{"compound": "Pd7AlGe2", "space_group": "I4/mmm", "system": "(100) surface, 8.0 Å film", "method": "hybrid DFT (HSE06)", "theoretical band gap [eV]": 0.00}
{"compound": "IrRb₄O₄ (100)", "space_group": "I4/m", "system": "t_film = 4.1 Å", "method": "hybrid DFT (HSE06)", "remark": "not the ground state", "ionization potential [eV]": 2.19}
{"compound": "Y2NiP", "space_group": "Amm2", "system": "(110) surface, 8.3 Å film", "method": "MGGAC", "density of states within about 0.2 eV of the Fermi level [states/eV per atom]": 0.569}
{"compound": "Ga₂Mg₂S₂Se₃", "system": "atomically thin sheet", "method": "HISS", "ionization potential [eV]": 5.67}